| Crystal | System | Method | Remark | Result |
|---|---|---|---|---|
| pristine Ru(0001) | RuO4 adsorbed on a full inhibitor layer of bis(dimethylamino)dimethylsilane (bound by SiMe2(NMe2)2 → SiC6H17N2* + ½ H2; 1.9 per nm²), 1.57 nm² supercell | optB88-vdW//r²SCAN+rVV10 | not checked against measurements; the adsorbed precursor is ionized, so this holds only at about one per cell | molecular ΔE_ads (negative for binding) -1.48 eV |
| glassy InGaZnO4 | O atom (bonded to 1 In, 1 Ga and 1 Zn at 1.84 to 2.13 Å) (the lower in coupling of 2 such), undefected host, quenched structure no. 5 | HSE06 on r²SCAN geometries | such values missed their lab check; a learned potential made the glass | oxygen-17 quadrupolar coupling C_Q 3.85 MHz |
| α-quartz SiO2 | Sn–Mg defect pair (Sn_Si–Mg_Si), charge -2, atom: Mg with 4 O at 1.87 to 1.93 Å, part of the defect | PBEsol ΔSCF on r²SCAN geometries | such values missed their lab check, which had only other elements; the frozen core may make Mg's shifts 10 to 20% too large | Mg 2p core-level binding energy shift relative to substitutional Mg on the Si site in charge state -2 0.16 eV |
| HfO2 with an amorphous structure | one N2 molecule, most favorable site in one cell, center to nearest glass atom 2.47 Å before insertion, shortest contact after insertion 2.50 Å for N–O | r²SCAN on r²SCAN+rVV10 geometries | not checked against measurements; a learned potential made the glass; for the intact gas, which may also react with the glass | solution energy E_sol (gas-phase reference, negative = bound) 0.88 eV |